Computed values

r2SCAN run on ZrTi2Ga4 [I4/mmm] finished: London magnetic penetration depth of the defect-free crystal (r2SCAN plus any SOC correction) = 60 nm, coherence length ξ of the defect-free superconductor from r2SCAN, with any correction for spin-orbit interaction = 677 nm, λ_ep⟨(ħω)²⟩ in r²SCAN, including any correction for spin–orbit coupling = 180 meV², ω_log = 15.9 meV